1. trigonal HfSn4S4Se6 [P3m1, trigonal], (0001) biaxial strain, ε = +1%: LDA elastic strain energy 1.764 meV atom⁻¹, avg. in-plane stress (+ = tension) 1.313 GPa